Computed values

Crystal	Space group	Case	Functional	Calculated bandgap energy [eV]	lab value
Ti2ZrHfS8	C2/m, #12	-	HISS	1.52	-
La2GdAl3F18	Immm	-	HSE06	9.31	-
Zn2SeTe(0 1 0) surface	Cm, #8	10.4 Å thin film	HSE06	2.62	bulk ZnSe0.5Te0.5 (alloy, F-43m): band gap = 2.12 eV
RuPS(0 0 1) surface	P2_1/c, #14	5.4 Å thin film	MVS	0.00	-
Cu2Pt(10-10) surface	P-3m1, #164	11.6 Å thin film	PBEsol	0.00	-
Zr5O8	R-3m, #166	-	PBEsol	0.00	-
Bi2FeF8	C2/m, #12	-	revPBE0	4.08	-
Al4GaN5(0 0 1) surface	Immm, #71	21.7 Å thin film	HISS	2.96	-
BeNaP	P4/nmm, #129	-	HSE06	2.22	-
Mo2Sc2C3	C2/m, #12	-	r2SCAN	0.00	-
Al3AgNi2(11-20) surface	P3m1, #156	8.3 Å thin film	PBEsol	0.00	-
SnGa6(1 0 1) surface	P4/nbm, #125	11.8 Å thin film	mBEEF	0.00	-
BiGaSr4	C2/c, #15	-	HSE06	0.00	-
AlBaP2O8	P-3m1, #164	-	HSE06	0.00	-
AgBaSbSe3(0 1 0) surface	P2_1/m, #11	10.6 Å thin film	HISS+SOC	1.60	-
ReWTaS6	Cm, #8	2D sheet, 3L	LDA	0.67	-
ZnAlAsS	R3m	(11-20) surface, 9.8 Å film	HSE06	2.34	-
PdAs2	Pa-3	-	SCAN	0.00	-
MoTa3(0 1 0) surface	P2_1/m, #11	9.2 Å thin film	PBEsol+DMFT	0.00	-
VFrTe2	C2/c, #15	-	HISS	0.33	-
LaYCu2Si2	P-3m1	(11-20) surface, 4.1 Å film	HSE06	0.00	-
MoTa(1 0 0) surface	C2/m, #12	7.9 Å thin film	PBEsol	0.00	-
ZnHf2N(11-20) surface	R-3m, #166	4.8 Å thin film	r2SCAN+SOC	0.00	-
Al3PAsSb(1 0 0) surface	C222_1, #20	8.7 Å thin film	LDA	0.00	-